First-principles data

[r²SCAN+rVV10] adsorbed aniline on the bare (110) surface of copper, molecularly adsorbed at 0.93 per nm²: deformation energy of the surface = 0.11 eV, deformation energy of the adsorbate = 0.12 eV, interaction energy of the deformed adsorbate and surface = -1.92 eV, nonlocal dispersion term of the adsorption energy = -0.64 eV
[r²SCAN+rVV10] atomic N adsorbate on Ge(111) capped with one Cl per top Ge atom, coverage of 0.80 nm⁻² (remark: a bond of the surface opens): deformation energy of the surface = 2.65 eV, interaction energy of the deformed adsorbate and surface = -5.31 eV, nonlocal dispersion term of the adsorption energy = -0.12 eV, zero-point energy change on adsorption = 0.09 eV, highest harmonic wavenumber of the adsorbate = 691 cm-1
[r²SCAN+rVV10] SiMe3(NMe2) adsorbed on β-Si3N4(0001) with 6.0 Cl and 6.0 NH per nm², coverage 0.67 per nm², intact: deformation energy of the surface = 0.00 eV, deformation energy of the adsorbate = 0.01 eV, interaction energy of the deformed adsorbate and surface = -0.42 eV, nonlocal dispersion term of the adsorption energy = -0.31 eV
[r²SCAN+rVV10] Ti(OiPr)4 adsorbed on bare Pd(111), molecularly adsorbed at 0.61 per nm²: deformation energy of the surface = 0.08 eV, deformation energy of the adsorbate = 0.47 eV, interaction energy of the deformed adsorbate and surface = -3.06 eV, nonlocal dispersion term of the adsorption energy = -1.33 eV
[r²SCAN+rVV10] Zr(NMe2)4 adsorbed on bare TiN(111), ending in Ti, molecularly adsorbed at 0.68 per nm² (remark: the slab's magnetism is unchecked; the slab's magnetism is probably much exaggerated; at best metastable, as a reacted form is lower in r2SCAN+rVV10): deformation energy of the surface = 0.13 eV, deformation energy of the adsorbate = 1.58 eV, interaction energy of the deformed adsorbate and surface = -5.24 eV, nonlocal dispersion term of the adsorption energy = -1.18 eV
[r²SCAN+rVV10] ZrCl4 on the fluorinated (0001) surface of wurtzite ZnO, bridging F density 5.6 nm⁻², molecularly adsorbed at 0.92 per nm² (remark: the slab has an unscreened polarization field; at best metastable, as a reacted form is lower in r2SCAN+rVV10; a bond of the surface opens): deformation energy of the surface = 2.30 eV, deformation energy of the adsorbate = 1.42 eV, interaction energy of the deformed adsorbate and surface = -6.69 eV, nonlocal dispersion term of the adsorption energy = -0.44 eV, zero-point energy change on adsorption = 0.03 eV, highest harmonic wavenumber of the adsorbate = 397 cm-1
[r²SCAN+rVV10] CHF3 on an unpassivated Si0.5Ge0.5(100) film surface, buckled dimers, primitive (2×2) reconstruction, molecularly adsorbed at 0.82 per nm² (remark: one random arrangement of the alloy): deformation energy of the surface = 0.00 eV, deformation energy of the adsorbate = 0.00 eV, interaction energy of the deformed adsorbate and surface = -0.27 eV, nonlocal dispersion term of the adsorption energy = -0.15 eV, zero-point energy change on adsorption = 0.01 eV, highest harmonic wavenumber of the adsorbate = 3114 cm-1
[r²SCAN+rVV10] (benzene)(1,3-cyclohexadiene)ruthenium adsorbed on bare Mo(110), coverage 0.89 per nm², intact (remark: partly dissociated, with a bond stretched by over 18%): deformation energy of the surface = 0.42 eV, interaction energy of the deformed adsorbate and surface = -12.84 eV
[r²SCAN+rVV10] NH2 adsorbed on bare monoclinic ZrO2(001), coverage 0.93 per nm², intact (remark: the surface is metastable, as it has a lower form): deformation energy of the surface = 0.53 eV, deformation energy of the adsorbate = 0.03 eV, interaction energy of the deformed adsorbate and surface = -2.21 eV, nonlocal dispersion term of the adsorption energy = -0.16 eV, zero-point energy change on adsorption = 0.17 eV, highest harmonic wavenumber of the adsorbate = 3557 cm-1
[r²SCAN+rVV10] BF3 adsorption on clean Ia-3 In2O3(111), molecularly adsorbed at 0.56 per nm²: deformation energy of the surface = 0.35 eV, deformation energy of the adsorbate = 2.32 eV, interaction energy of the deformed adsorbate and surface = -4.75 eV, nonlocal dispersion term of the adsorption energy = -0.22 eV, zero-point energy change on adsorption = 0.02 eV, highest harmonic wavenumber of the adsorbate = 1250 cm-1